A freestanding sheet of La2GeI2 was studied in r2SCAN, where its electron affinity equals 4.39 eV.

Within MACE-MPA-0 (machine-learned potential), the point defect V(Zr)^{0} in ZrTaCo4 in F-43m, #216 (vs. pure elements, 24 atoms/cell) is found to have a formation energy E_f of 2.61 eV.

Hf4Mn in I4/m, #87 was studied in r2SCAN+rVV10, where its density of states N(E) averaged over approximately EF ± 0.4 eV equals 0.898 states/eV per atom.

The point defect Ni(Ir) (site 1 of 2) in Y2Ir4RhB4 in Fmmm, #69 (1/12 substitution) was studied in r2SCAN, where its substitutional energy equals 0.96 eV.

The point defect Be(Mg) in ordered Mg0.25Cd0.75S in P3m1, #156 (1/4 substitution) was studied in r2SCAN, where its substitutional energy equals 1.65 eV.

Within BEEF-vdW, the (3 1 1) face of face-centered cubic platinum (slab thickness = 4.7 Å) is found to have a density of states N(E) averaged over approximately EF ± 0.2 eV of 1.595 states/eV per atom.

A (110)-cut slab of CaMgAuIn (thickness t ≈ 12 Å (ordered-cell indices), Zn substitution at the outermost In sites) was studied in HSE12s, where its calculated Eg equals 0.00 eV.

Zn8Se4TeS3 in R3m was studied in HSE06, where its volume per atom equals 22.6 A^3/atom.

Within HSE06, Sn3Ge5Si6 in P1, #1 is found to have a calculated max. energy gap near EF of 0.346 eV and a calculated energy gap between occupied and unoccupied states of 0.346 eV.

The point defect V(Ga)^{0} (5-fold site) in Sr2Pt4Ga3As in C222, #21 (vs. pure elements, 30 atoms/cell) was studied in SevenNet-0 (machine-learned potential) (remark: doubtful: it relaxed to a cell whose proportions differ from the given one's by over 8%), where its formation energy E_f equals 2.00 eV.

A sheet of TiSn2S6 in P-31m (2 layers) was studied in r2SCAN+D3(BJ), where its cleaving energy equals 0.30 J/m².

Within r2SCAN+SOC, the (1 0 0) face of CaZrIr2Al in I-4m2, #119 (slab thickness = 4.2 Å) is found to have a work function Φ of 3.36 eV.